With r2SCAN-D4//PBE0-D3(BJ), we obtain for gaseous Fe(guan)2 (guan: N,N'-diisopropyl-2-dimethylamidoguanidinato) an energy of the triplet relative to the quintet of 21.7 kJ/mol.